DFT results

| compound | symmetry | system | method | result |
|---|---|---|---|---|
| SrCaSb4 | P-1 | -0.5% biaxial strain in the (001) plane | r2SCAN+rVV10 | density of electronic states g(E) within roughly 0.4 eV on either side of the Fermi level 0.253 states/eV per atom; strain energy Es 0.358 meV atom⁻¹; mean in-plane stress σ∥ (positive = tensile) -0.431 GPa |
| Ag3 Au1 La2 | Pmm2 | P = 1 GPa | HSE06 | volume per atom 24.6 Å^3/atom |